Crystal	Space group	System	Theory	Remark	Result
tetragonal Cd4TeSe2S	I-42m, tetragonal	-	r²SCAN+rVV10	-	theoretical band gap Eg 1.07 eV
ZnMo8O10	I41md	-	DFT (r2SCAN)	-	mean atomic volume 11.3 Å³ per atom
orthorhombic Pt4Ho	Cmmm, orthorhombic	(111) face	DFT (r2SCAN)	-	surface energy σ 1.90 J/m2
NaVO2(SeO4)·H2O	P21/c	(010) surface	DFT (r2SCAN)	-	surface energy σ 0.28 J/m2
monoclinic Zn2Ba3P4	C2/m, monoclinic	-	DFT (r2SCAN)	-	mean atomic volume 25.9 Å³ per atom
CuCd2GaS4	Cm	(010) surface	DFT (r2SCAN)	-	surface energy σ 0.33 J/m2
Bi	Im-3m	-	r²SCAN, with independent particles	-	film extinction coefficient at 248 nm 2.32; film n at 248 nm 0.46
CuMnTiS4	Imma	(001) surface	DFT (r2SCAN)	-	surface energy σ 0.49 J/m2
rhombohedral Co4Mn3Ge	R-3m, rhombohedral	double counting: fixed, bands: r2scan, kelvin: 600	r²SCAN+DMFT at 600 K with a fixed double counting, paramagnetic, with an assumed rate for phonons	-	dc resistivity ρ at T = 600 K (DMFT) 185 μΩ-cm; thermopower S (DMFT, PM phase, 600 K) 10 uV/K
tetragonal W4ZrO12	I4/mmm, tetragonal	-	r²SCAN+rVV10	-	bulk modulus 178 GPa
tetragonal Zn4MgSe5	I-4, tetragonal	temperature: 600, bands: hse06, carriers: electrons, doping: 19	strained cells' levels (r²SCAN, without spin-orbit coupling)	-	deformation potential constant E1 for electrons 5.8 eV
orthorhombic Y3As2Se	Immm, orthorhombic	-	DFT (r2SCAN)	-	formation energy from the elements -1.95 eV per atom
Hf3C2N	Immm	wavelength: 555, thickness: 200	PBEsol, from the optical spectrum	-	conduction-electron plasma energy 5.73 eV
cubic Fe3Mo3C	Fd-3m, cubic	-	DFT (r2SCAN)	-	formation energy from the elements 0.00 eV per atom
Sr2Mn(CO3)F5	P21/c	-	r²SCAN+U	the magnetic order is undecided	largest local moment 3.34 μB; magnetic polarization J 0.29 T; E(lowest non-FM order) − E(FM) 0.0 meV per magnetic atom
tetragonal VTe	P4/nmm, tetragonal	-	hybrid DFT (HSE06)	-	theoretical smallest valence-to-conduction band separation at the same k-point 0.74 eV
orthorhombic Ti8BiO7	Cmmm, orthorhombic	-	DFT (r2SCAN)	-	mean atomic volume 12.4 Å³ per atom
spinel Ga2ZnO4	Fd-3m, cubic	-	an optimally tuned hybrid (PBE-based)	-	tuned short-range Fock exchange fraction α 25.9 %; quadratic spread of the Wannier function used to tune the functional 1.22 Å²
orthorhombic GaAuSr	Imm2, orthorhombic	-	the bands' velocities (r²SCAN, with PBEsol's spin-orbit correction)	-	intraband plasma energy at the r2SCAN level 3.54 eV
triclinic V6Mg11O26	P-1, triclinic	-	r²SCAN+U	-	G-modulus 50 GPa; Young's modulus E 127 GPa
rhombohedral ScBiTe3	R3m, rhombohedral	-	DFT (r2SCAN)	-	formation energy from the elements -0.83 eV per atom
triclinic SrCuO4	P-1, triclinic	-	r²SCAN+U	-	formation energy from the elements -1.33 eV per atom
monoclinic Be2HgTe3	Cc, monoclinic	-	AMSET without the carriers' screening of phonons (r²SCAN's bands fitted to HSE06's, with spin-orbit coupling)	-	AMSET-calculated hole mobility μh at 900 K 19 cm2/V·s; maximum p-type power factor at 900 K from AMSET 14.1 μW/(cm K²); thermoelectric power from AMSET for 10¹⁹ holes/cm³ at 900 K 408 uV/K; maximum p-type thermoelectric figure of merit at 900 K (assumed κL) 0.78; second-best-axis μp at 900 K computed with AMSET 17 cm2/V·s; Fröhlich scattering rate for holes in the pristine material at 900 K 167.3 per ps
Co2SbTe2	P63/mmc	-	r²SCAN+rVV10	-	G-modulus 34 GPa; Young's modulus E 86 GPa